When Sn3S2Se [P-3m1] (+1% uniaxial strain parallel to [11-20]) is calculated with DFT (r2SCAN), the energy relative to the unstrained cell is 0.497 meV/atom and the uniaxial stress, positive in tension is 0.645 GPa.
When WZ aluminium arsenide (+1.5% biaxial strain parallel to (0001)) is calculated with DFT (LDA), the energy relative to the unstrained cell is 5.003 meV/atom and the mean in-plane stress, positive in tension is 2.397 GPa.
When HfWO5 [Pm] (+2% biaxial strain in the (001) plane) is calculated with DFT-PBE, the energy relative to the unstrained cell is 9.721 meV/atom and the mean in-plane stress, positive in tension is 5.449 GPa.
When orthorhombic perovskite barium metatitanate (+2% uniaxial strain parallel to [010]) is calculated with MACE-MPA-0 (machine-learned potential), the energy relative to the unstrained cell is 2.472 meV/atom and the uniaxial stress, positive in tension is 2.797 GPa.
We ran PET-OMat-S (machine-learned potential) on PbZnSc2 [P4/mmm] (+3% uniaxial strain parallel to [100]) and found that its energy relative to the unstrained cell is 0.823 meV/atom and its uniaxial stress, positive in tension is 0.296 GPa.
We ran DFT-PBE on rutile MgF2 [P42/mnm] (+3% biaxial strain in the (001) plane, other dimensions held) and found that its energy relative to the unstrained cell is 10.58 meV/atom and its mean in-plane stress, positive in tension is 5.301 GPa.
When TiSnPb2O6 [Pmm2] (+4.5% [100]/[010] shear strain) is calculated with DFT-PBE, the energy relative to the unstrained cell is 7.290 meV/atom and the shear stress is 3.484 GPa.
We ran PET-OMAD-S+D3(BJ) (machine-learned potential) on Al2PAs [R3m] (-2.4% biaxial strain parallel to (11-20)) and found that its energy relative to the unstrained cell is 11.40 meV/atom and its mean in-plane stress, positive in tension is -3.671 GPa.
We ran rev-vdW-DF2 on MoWSeTe3 [P3m1] ((0001) plane strained biaxially by -2.4%, remaining dimensions unchanged) and found that its energy relative to the unstrained cell is 16.14 meV/atom and its mean in-plane stress, positive in tension is -4.622 GPa.
When MgZnSiO4 [I212121] (+0.5% uniaxial strain along [010]) is calculated with MACE-MPA-0 (machine-learned potential), the energy relative to the unstrained cell is 0.054 meV/atom and the uniaxial stress, positive in tension is 0.294 GPa.
When hafnium zirconate (HfZrO4) [I4_1/a] (+3% biaxial strain parallel to (001)) is calculated with DFT-PBE, the energy relative to the unstrained cell is 32.83 meV/atom and the mean in-plane stress, positive in tension is 14.54 GPa.
When SnMg2SiO6 [R3] (+3.6% uniaxial strain parallel to [0001]) is calculated with DFT (r2SCAN), the energy relative to the unstrained cell is 10.17 meV/atom and the uniaxial stress, positive in tension is 8.966 GPa.